First-principles data

HSE06 on r²SCAN+rVV10 geometries run on 4H hexagonal AgNbO3, stress-free, space group Ama2 (remark: not checked against measurements; the 4H hexagonal cell's phonons weren't tested) finished: computed Eg = 2.05 eV
harmonic transition-state theory on optB88-vdW//rev-vdW-DF2 run on the reaction CH2CH* → CH2* + CH* on Al/Sc-terminated Al3Sc(111) (remark: the same calculation in rev-vdW-DF2 missed its lab check on barriers) finished: log10 of the rate constant of the forward reaction in s⁻¹ at 200 °C = 3.7, log10 of the rate constant of the forward reaction in s⁻¹ at 300 °C = 5.4, log10 of the rate constant of the forward reaction in s⁻¹ at 400 °C = 6.6, log10 of the reverse rate constant in s⁻¹ at 300 °C, per site at unit coverages = 1.4
r2SCAN meta-GGA run on a-In–Ga–Zn–O with cation ratio In:Ga:Zn = 1:4:1, O vacancy (charge +1; the missing O was bonded to 1 In and 2 Ga; nearest metals Ga at 1.8 Å, Ga at 2.0 Å, In at 3.1 Å, Ga at 3.2 Å and Zn at 3.3 Å) (remark: not checked against measurements; a learned potential made the glass; this form is never the stable one in HSE06) finished: RMS field spread σB of the whole In, Ga and H EPR hyperfine pattern about its center of gravity = 110.7 mT, standard deviation of the full EPR spectrum due to In, Ga and H hyperfine splittings excluding the largest-contributing nucleus = 9.1 mT, effective fraction of the ~170-atom cell over which the spin is delocalised (participation ratio) = 0.028
LAK ΔSCF on r²SCAN geometries run on a-In–Ga–Zn–O with cation ratio In:Ga:Zn = 1:1:4, Zn atom (neighbours O at 1.96, 1.97 and 2.08 Å; H at 1.65 Å; nearest metal Zn at 2.87 Å; 1.65 Å from the defect) at interstitial H (charge -1; as H on metal; nearest metals Zn at 1.7 Å, In at 2.0 Å, Zn at 2.4 Å, Zn at 3.1 Å and Ga at 3.3 Å) (remark: not checked against measurements; a learned potential made the glass; usually not the lowest form at this charge; without the cell's charged background, about 0.2 eV higher per unit of positive charge) finished: Zn 2p core-level shift (CLS) from the mean Zn binding energy in the pristine film = 0.23 eV
r²SCAN+rVV10 run on non-crystalline Al2O3 with 7.2 surface OH groups per square nanometer, reaction O-H* + Ru(EtCp)2 → O-Ru(EtCp)* + EtCpH (Ru(EtCp)2 = bis(ethylcyclopentadienyl)ruthenium) at a full inhibitor layer of ethanol (bound by EtOH + OH* → C2H5O* + H2O; 5.4 per nm²), less one molecule per cell,, 1.11 nm² supercell (remark: not checked against measurements; one patch of a glass that a learned potential made; the slab has a lower form) finished: ΔE_rxn (separated reactants → adsorbed products) = 1.51 eV, reaction energy from the separated reactants to the separated products = 2.15 eV
ωB97M-V//ωB97X-D3(BJ) run on the gas-phase ion-pair formation e⁻ + SiMe2(NH2)2 → SiMe(NH2)2⁺ + CH3⁻ + e⁻ (remark: not checked against measurements) finished: reaction threshold energy from thermochemistry at 0 K = 9.27 eV
r²SCAN on r²SCAN+rVV10 geometries run on bare Ir(111), C atom (in C4MoO4; bonded to O and Mo; one of 3 alike) of reacted Mo(CO)6 (split into C4MoO4 (on Ir) and 2 × CO (on Ir)), coverage 0.98 per nm² (remark: other products may be lower) finished: initial-state Bader charge of C (no core hole) = 0.89 e, final-state partial charge on C from Bader analysis, including the charge of the core hole = 0.27 e, change in adsorbate Bader electron population from the ground state to the core-hole state (overestimates electron transfer) = 0.91, peak-to-peak variation of the initial-state carbon 1s shift among like atoms = 0.31 eV
rev-vdW-DF2 run on surface reaction NH3_ads → NH2_ads + H_ads on single-crystal Mo(321) (remark: not checked against measurements) finished: reaction energy for separately adsorbed reactants and products = -1.30 eV
rev-vdW-DF2 run on SiH3N(CH3)2* on TiSi2(131) (C54 phase, Si/Ti termination, cell with a < b < c) (remark: some starts fell apart, so it may be short-lived) finished: ΔE_ZPE upon adsorption = 0.01 eV, net adsorbate charge (Bader partitioning of the electron density) = -0.57 e, ΔΦ (after minus before adsorption) at one adsorbate per 1.11 nm² = -0.33 eV, highest harmonic vibrational frequency of the adsorbate = 3030 cm⁻¹
LAK on r²SCAN geometries run on amorphous InGaZnO4 quenched at 3 K/ps, O atom (bonded to 2 In, 1 Ga and 1 Zn; 3.47 Å from the defect) at interstitial H (charge +1; as a hydroxyl; nearest metals Zn at 2.5 Å, Zn at 2.6 Å, In at 2.7 Å, Zn at 2.9 Å and Zn at 3.0 Å) (remark: such values missed their lab check; a learned potential made the glass) finished: ¹⁷O NMR quadrupolar coupling parameter C_Q = -2.15 MHz
HSE06 hybrid DFT run on monoclinic HfO2, v_O–Zr_Hf center, 4-coordinate O site, mean O–Hf bond length 2.20 Å, spin-only moments 0 μB (charge 0) and 1 μB (charge -1) (remark: such values missed their lab check) finished: Franck–Condon relaxation energy in charge state 0 after a vertical transition from charge state -1 = 0.81 eV, Huang–Rhys factor S for relaxation in charge state 0 from the geometry of charge state -1 = 19, 1D effective phonon energy ħΩ, charge 0, 0/-1 CCD = 33 meV, Franck–Condon relaxation energy in charge state -1 after a vertical transition from charge state 0 = 0.73 eV, Huang–Rhys factor S for relaxation in charge state -1 from the geometry of charge state 0 = 17, 1D effective phonon energy ħΩ, charge -1, 0/-1 CCD = 32 meV
r²SCAN+rVV10 run on acetic acid adsorbed on bare β-Si3N4(0001), coverage 0.67 per nm², intact (remark: the surface is metastable, as it has a lower form; at best metastable, as a reacted form is lower in r2SCAN+rVV10) finished: shortest adsorbate–surface O–Si distance = 1.65 angstrom, shortest adsorbate–surface C–N distance = 1.52 angstrom, largest Δd(C-O) on adsorption = 0.188 angstrom, largest Δd(C-C) on adsorption = 0.020 angstrom, largest Δd(C-H) on adsorption = 0.006 angstrom
a collision-limit estimate on r²SCAN-D4//PBE0-D3(BJ) with Lindemann falloff run on the gas-phase reaction cyclo[CH(CH3)CH2CH2CH2CH2] → cyclo[CH2CH2CH2CH2CH] + CH3 (remark: not checked against measurements) finished: log10(k_max / s⁻¹) at 300 °C in 100 Pa N2, with k_max an upper bound on the rate constant = -10.0
r2SCAN meta-GGA run on Rh (space group Fm-3m), Li on Rh's site at the intrinsic stacking fault on (111) (remark: this method missed its lab check) finished: change in fault energy per 1% of sites, estimated for a dilute random solid solution = -15.9 mJ/m²
rev-vdW-DF2//r²SCAN+rVV10 run on bare W(110) slab, HfCl4 adsorbed on a full inhibitor layer of (dimethylamino)trimethylsilane (bound by SiMe3(NMe2) → SiC5H14N* + ½ H2; 2.0 per nm²), 1.48 nm² supercell (remark: not checked against measurements; it binds more strongly between the inhibitors) finished: energy change on adsorption of the intact molecule (negative if bound) = -0.33 eV
ωB97X-D3(BJ) run on gaseous AlH(vinyl)⁺, singlet, cation of: hydrido(vinyl)aluminium finished: zero-point vibrational energy = 1.323 eV, lowest normal-mode frequency (harmonic) = 175 cm⁻¹, highest ν_harm = 3234 cm⁻¹
transition-state theory on rev-vdW-DF2//r²SCAN+rVV10 run on non-crystalline TiO2 with 4.1 surface OH groups per square nanometer, reaction [C5H5N]H* + HfCl4 → [C5H5N]HfCl3* + HCl at a full inhibitor layer of pyridine (bound by pyridine + H* → C5H6N*; 1.4 per nm²), 1.46 nm² supercell, gas pressure 10 Pa (remark: not checked against measurements; a lower path may exist; an unconfirmed saddle; one patch of a glass that a learned potential made; the reference layer relaxed to a lower form; with estimated vibrations) finished: log10 of the rate constant from the adsorbed state in s⁻¹ at 250 °C = -1.2
DFT-LDA run on Pca2₁ ZrO2 with 3.12% Ca on cation sites, compensated by vacancies on 1.56% of O sites, (001) epitaxial film, biaxial strain of -3%, alloy modelled by one Zr31CaO63 SQS, spatially uniform switching via a tetragonal structure (remark: not checked against measurements) finished: ferroelectric switching barrier = 27.7 meV per formula unit, relative energy of the reversed state (initial state = 0, dopants not redistributed) = 19.0 meV per formula unit, half the switched polarization along c = 57.6 μC/cm2
transition-state theory on rev-vdW-DF2//r²SCAN+rVV10 run on clean Si(001)-2×1 having a lone tin atom in the subsurface position just under the site, reaction Si2H6(g) → Si2H5* + H* (dissociative adsorption) at the two atoms of one dimer (bare Si and bare Si), 2.36 nm² surface cell (remark: r2SCAN+rVV10 missed its lab check on barriers) finished: common logarithm of the barrier-crossing frequency per free site, in s⁻¹, from the gas at 1 Torr and 400 °C = 3.3, common logarithm of the barrier-crossing frequency per free site, in s⁻¹, from the gas at 1 Torr and 600 °C = 2.9, common logarithm of the barrier-crossing frequency per free site, in s⁻¹, from the gas at 1 Torr and 800 °C = 2.8, common logarithm of the barrier-crossing frequency per free site, in s⁻¹, from the gas at 1 Torr and 1000 °C = 2.7, log10 k (s⁻¹) for barrier crossing from the adsorbed state, 400 °C = 10.3, log10 k (s⁻¹) for barrier crossing from the adsorbed state, 600 °C = 10.8
B3LYP-D4/C-PCM with no outer waters run on aqueous [VO3F]²⁻ ion, tetrahedral, S = 0 finished: vibrational zero-point energy = 27.4 kJ mol⁻¹, number of atoms directly bonded to the vanadium atom = 4
HISS run on V_O near the a-SiO2/β-Ga2O3(010) interface, 0.8 Å into the β-Ga2O3 from interface 1, total charge +1, reaction: H in the O vacancy → the vacancy + H on a nearby anion (remark: one path at one site in one model; may include a change elsewhere in the stack; the products have a lower arrangement; not checked against measurements) finished: back-reaction barrier, Eb,rev = 1.20 eV, energy difference between final and initial states, E_f − Ei = 0.79 eV
ωB97M-V//ωB97X-D3(BJ) run on the gas-phase ion-pair formation e⁻ + Ni(EtCp)(OH) → Ni(OH)⁺ + EtCp⁻ + e⁻ (remark: not checked against measurements) finished: reaction threshold energy from thermochemistry at 0 K = 10.09 eV
LAK on r²SCAN geometries run on amorphous In-Ga-Zn oxide (In:Ga:Zn = 4:2:3), O atom (bonded to 1 In, 1 Ga and 1 Zn; 3.34 Å from the defect) at an O vacancy (charge 0; the missing O was bonded to 1 In, 1 Ga and 2 Zn; nearest metals Ga at 1.7 Å, Zn at 1.9 Å, Zn at 2.0 Å, In at 2.9 Å and Ga at 3.2 Å) (remark: such values missed their lab check; a learned potential made the glass) finished: ¹⁷O NMR quadrupolar coupling parameter C_Q = 5.22 MHz
DFT-LDA run on perovskite-type CaTiO3 with 1 Ti atom and 2 O atoms removed from a cell of 8 formula units, most favorable arrangement found, cell and ions relaxed, space group P1, referred to pseudo-cubic axes a ≤ b ≤ c (remark: not checked against measurements; the cell is polar, so this may be a frozen ferroelectric's response; includes local shifts around the defects) finished: polarization estimated from nominal ionic charges = 11.7 μC/cm2